{"formula": "Hf2Ta5C7", "sg": "R-3m, no. 166", "xc": "DFT-r2SCAN", "energy of formation [eV per atom]": -0.88}
{"formula": "WSTe", "sg": "Pm, no. 6", "case": "sheet, 1-layer", "xc": "mTASK", "calculated band gap [eV]": 1.46}
{"formula": "Hf2TaNi(110) surface", "sg": "P4/mmm, no. 123", "case": "13.2 Å thin film", "xc": "vdW-DF3-opt1", "density of states within about 0.2 eV of the Fermi level [states/eV per atom]": 0.956}
{"formula": "Ti2NbSi6(001) surface", "sg": "C222, no. 21", "case": "13.1 Å thin film", "xc": "rev-vdW-DF2", "calculated band gap [eV]": 0.00}